Ba-doped SrTiO3 perovskite (4 Ba replacing Sr per 8 f.u.), one quasi-random cell, (111) film at 0% biaxial strain, space group Cc, pseudocubic axes a ≤ b ≤ c, single domain at 0 K and fixed strain
functional: r2SCAN+rVV10 with PBEsol's Born charges and ε∞
remark: this method missed its lab check; for one orientation of the dopants; seems to include a switch that may be irreversible; the cell is polar, so this may be a frozen ferroelectric's response; r2SCAN+rVV10 missed a lab check of how strain shifts anatase's soft mode; omits the quantum motion that keeps real SrTiO3 non-polar
out-of-plane induced polarization at 1 MV/cm (softer sense): 45.19 μC cm⁻²
energy density ∫E dP on charging to 1 MV/cm in the softer of the two out-of-plane directions: 3.70 J/cm³